{"formula": "CMo2", "sg": "Pbcn", "case": "Re dissolved, element-rich limits at μi = μi(pure element) or where a vacancy formation energy reaches zero, other compounds neglected", "xc": "optB86b-vdW on r2SCAN geometries", "remark": "the same calculation in r2SCAN missed its lab check", "Mo-rich equilibrium activation enthalpy of diffusion via V_Mo, with its most stable site as the zero of energy [eV]": 5.32, "activation energy for Mo-vacancy-mediated diffusion at equilibrium under C-rich conditions, referenced to the most stable site [eV]": 5.04}